First-principles data

Task: estimate the r²SCAN result for monoclinic CsCO₂F (space group P2₁/m).
Answer: conduction-band effective mass 0.61 m0

Q: What does r²SCAN give for monoclinic Y₃Cu₂Si₄ (space group C2/m)?
A: The ρ × λ (worst axis) is 27.8 ×10⁻¹⁶ Ω m².

Task: estimate the r²SCAN result for monoclinic KPuIrO₆ (space group C2/m).
Answer: volume 16.1 Å3/atom

Q: What does r²SCAN give for tetragonal Ga₃Ge (space group P4/mmm)?
A: The hyperbolic bandwidth is 0.00 eV and the average imaginary part of the interband relative permittivity (800–2500 nm) is 51.